* the gas-phase dissociation Pt(C2H4)(CO)3 → Pt(CO)3 + C2H4: r²SCAN-D4//ωB97X-D3(BJ) (remark: not checked against measurements) BDE(0 K) 0.43 eV
* the gas-phase dissociation MeCN → CN + CH3, parent molecule: acetonitrile: ωB97M-V//ωB97X-D3(BJ) (remark: not checked against measurements) BDE(0 K) 5.54 eV
* Cu(OH) + F channel of gas-phase CuF(OH) dissociation: CCSD(T)//ωB97X-D3(BJ) (remark: not checked against measurements) BDE(0 K) 3.81 eV
* gas-phase dissociation Si(OH)2(OEt)2 → Si(OH)2(OEt) + OEt: ωB97M-V//ωB97X-D3(BJ) (remark: not checked against measurements; a structure keeps a stray imaginary mode) BDE(0 K) 5.32 eV
* gas-phase dissociation TaCl3(OMe) → TaCl3 + OCH3: r²SCAN-D4//ωB97X-D3(BJ) (remark: not checked against measurements; a ground state's spin is unsure) BDE(0 K) 4.42 eV
* the gas-phase dissociation In(hfac) → In + hfac, hfac: hexafluoroacetylacetonato: B2GP-PLYP-D3(BJ)//ωB97X-D3(BJ) (remark: not checked against measurements) BDE(0 K) 4.50 eV
* the gas-phase dissociation CrO2(OH) → CrO(OH) + O: r²SCAN-D4//ωB97X-D3(BJ) (remark: not checked against measurements; the double hybrid and the other functionals disagree) BDE(0 K) 5.26 eV
* SiCl<sub>2</sub>Br + Cl channel of gas-phase SiCl<sub>3</sub>Br dissociation: ωB97M-V//ωB97X-D3(BJ) (remark: not checked against measurements) BDE(0 K) 4.68 eV